Simulation summary

monoclinic Si10C9Br in Cm, #8, far pair / PBEsol (remark: doubtful: the reference from which the result counts may be unsound) / interaction energy of the pair (negative for attraction) -0.273 eV
YMgZn11 in P1, close pair / MACE-MPA-0 (machine-learned potential) (remark: doubtful: the cells may differ in a second way, such as a distortion that only some of them made, so their differences needn't come from the stated change) / interaction energy of the pair (negative for attraction) 0.075 eV
monoclinic Ca4LaY3Te7S in C2/m, #12, middle pair / rev-vdW-DF2 (remark: doubtful: it includes the strain energy of another functional's geometry) / interaction energy of the pair (negative for attraction) 0.261 eV
monoclinic Nb9Pd25Au2 in Cm, #8, close pair / PBEsol (remark: doubtful: the reference from which the result counts may be unsound) / interaction energy of the pair (negative for attraction) 0.085 eV
triclinic NbGa5Se9 in P1, #1, far pair / r²SCAN+D3(BJ) (remark: doubtful: it includes the strain energy of another functional's geometry) / interaction energy of the pair (negative for attraction) -0.037 eV
triclinic Rb4Sn2Te9I in P1, #1, far pair / vdW-DF-cx (remark: doubtful: it includes the strain energy of another functional's geometry) / interaction energy of the pair (negative for attraction) -0.168 eV
triclinic Ge7SbSSe6Te in P1, #1, middle pair / TM (remark: doubtful: it includes the strain energy of another functional's geometry) / interaction energy of the pair (negative for attraction) -0.058 eV
monoclinic Bi6O3GeS5 in Cm, #8, far pair / rVV10 (remark: doubtful: the reference from which the result counts may be unsound) / interaction energy of the pair (negative for attraction) -0.972 eV
tetragonal Ti4MoRh11 in P4/mmm, #123, middle pair / HSE06 (remark: doubtful: it includes the strain energy of another functional's geometry) / interaction energy of the pair (negative for attraction) 0.256 eV
triclinic NaGa5S9 in P1, #1, middle pair / MS0 (remark: doubtful: it includes the strain energy of another functional's geometry) / interaction energy of the pair (negative for attraction) 0.273 eV
triclinic Hf2ScNb5C8 in P1, #1, close pair / PET-MAD-S 1.6 (machine-learned potential) / interaction energy of the pair (negative for attraction) -0.091 eV
monoclinic W2Ni5Pt in C2, #5, middle pair / PET-OMat-S (machine-learned potential) / interaction energy of the pair (negative for attraction) -0.385 eV
monoclinic Sc15Mo3N16F2 in C2, #5, middle pair / r²SCAN+SOC (remark: doubtful: it includes the strain energy of another functional's geometry) / interaction energy of the pair (negative for attraction) 0.922 eV
Sc4Nb6Ge5As in P1, middle pair / HSE06 (remark: doubtful: it includes the strain energy of another functional's geometry) / interaction energy of the pair (negative for attraction) -0.037 eV
triclinic PtAu5Sn6Sb6 in P1, #1, far pair / PET-OMat-S (machine-learned potential) / interaction energy of the pair (negative for attraction) -0.012 eV
triclinic Zn6AgTi7O21 in P1, #1, close pair / PBEsol+U (remark: doubtful: it includes the strain energy of another functional's geometry) / interaction energy of the pair (negative for attraction) -0.229 eV